Simulation summary

DFT-LDA gives a platinum dopant on a cobalt site (Pt_Co) in C15 TaCo2 in Fd-3m (site fraction 1/16) a density of states within about 0.4 eV of the Fermi energy of 1.453 states/eV per atom, a spin polarisation near the Fermi level of -4.83 %, a net spin magnetisation per cell of 2.245 μ_B and a largest atomic spin magnetic moment of 0.166 μ_B.

r2SCAN meta-GGA gives ordered V3Sn0.25Ge0.25Si0.5 in Fm-3 (remark: doubtful) a density of states within about 0.4 eV of the Fermi energy of 1.049 states/eV per atom.

AM05 predicts that Ti2PBr in P-6m2 (ε_biaxial = +2%, strain plane (0001) in the ordered-cell basis) has a density of states within about 0.4 eV of the Fermi energy of 0.891 states/eV per atom.

DFT-LDA predicts that neutral arsenic on the zirconium site (As_Zr) in TiP-type ZrAs in P63/mmc (32 atoms/cell) has a density of states within about 0.4 eV of the Fermi energy of 0.377 states/eV per atom.

DFT (PBE) gives a boron dopant on a carbon site (B_C) in HfZrCN in R3m (site fraction 1/7) a density of states within about 0.4 eV of the Fermi energy of 0.242 states/eV per atom.

DFT (PBEsol) gives Pt2PdNiSi4 in Pm a density of states within about 0.4 eV of the Fermi energy of 0.292 states/eV per atom.

DFT (PBE) predicts that a neutral vacant sulfur site (Va_S) (site 1 of 3) in Ta2PdS6 in C2/m (27 atoms/cell) has a density of states within about 0.4 eV of the Fermi energy of 0.248 states/eV per atom.

DFT (PBE) predicts that a neutral oxygen interstitial (O_i) in C11b Hf2Cu (27 atoms/cell) has a density of states within about 0.4 eV of the Fermi energy of 0.583 states/eV per atom.

DFT (PBE) gives an arsenic dopant on a selenium site (As_Se) in a sheet of FeSe (25% As doping) (remark: doubtful) a density of states within about 0.4 eV of the Fermi energy of 0.875 states/eV per atom, a net spin magnetisation per cell of 1.612 μ_B and a largest atomic spin magnetic moment of 0.467 μ_B.

r2SCAN+rVV10 predicts that a bromine dopant on a tellurium site (Br_Te) in Hf3Se4Te2 in P-3m1 (site fraction 1/8) has a density of states within about 0.4 eV of the Fermi energy of 0.172 states/eV per atom.

PBE+rVV10L predicts that Li7Sn2 in Cmmm has a density of states within about 0.4 eV of the Fermi energy of 0.165 states/eV per atom.

r2SCAN meta-GGA predicts that ordered Hf0.4Zr0.6N in C2/m has a density of states within about 0.4 eV of the Fermi energy of 0.319 states/eV per atom.

DFT (PBE) predicts that neutral tantalum on the ruthenium site (Ta_Ru) (site 1 of 2) in ScTaRu2Si2 in Pmn21 (24 atoms/cell) has a density of states within about 0.4 eV of the Fermi energy of 0.586 states/eV per atom.

DFT (PBE) predicts that a hafnium dopant on a zirconium site (Hf_Zr) in ZrWC2 in P-6m2 (25% Hf doping) has a density of states within about 0.4 eV of the Fermi energy of 0.565 states/eV per atom.

DFT (PBE) predicts that an antimony dopant on a silicon site (Sb_Si) (site 2 of 3) in ordered PtGe0.25Si0.75 in Pm (site fraction 1/12) has a density of states within about 0.4 eV of the Fermi energy of 0.285 states/eV per atom.

DFT (PBEsol) predicts that P substituting for C (next to 3 Ta and 3 Ti) in Ta2TiC3 in P-3m1 (1 in 12) has a density of states within about 0.4 eV of the Fermi energy of 0.335 states/eV per atom.

DFT-LDA predicts that neutral carbon on the aluminum site (C_Al) in V2AlC MAX phase (32 atoms/cell) has a density of states within about 0.4 eV of the Fermi energy of 0.598 states/eV per atom.

r2SCAN meta-GGA gives a neutral Ge vacancy (site 5 of 5) in Sn2Si3Ge5 in Cm (30-atom cell) a density of states within about 0.4 eV of the Fermi energy of 0.216 states/eV per atom.

DFT (PBE) predicts that ScLaPd2Sb4 in P4mm has a density of states within about 0.4 eV of the Fermi energy of 0.586 states/eV per atom.

DFT (PBE) gives a neutral vacant titanium site (Va_Ti) in anti-rutile Ti2N (24 atoms/cell) a density of states within about 0.4 eV of the Fermi energy of 0.628 states/eV per atom.

rev-vdW-DF2 predicts that ordered W0.25Mo0.75Se0.25Te1.75 in Pm has a density of states within about 0.4 eV of the Fermi energy of 0.341 states/eV per atom.

r2SCAN+rVV10 predicts that Hf8N5 in P-4m2 has a density of states within about 0.4 eV of the Fermi energy of 0.432 states/eV per atom.

r2SCAN meta-GGA predicts that a germanium dopant on a silicon site (Ge_Si) (next to 1 Co, 6 Ni and 6 Si) in CoNi3Si4 in R3 (site fraction 1/16) has a density of states within about 0.4 eV of the Fermi energy of 0.292 states/eV per atom.

MS2 predicts that HfTa2NbC4 in Cmmm has a density of states within about 0.4 eV of the Fermi energy of 0.295 states/eV per atom.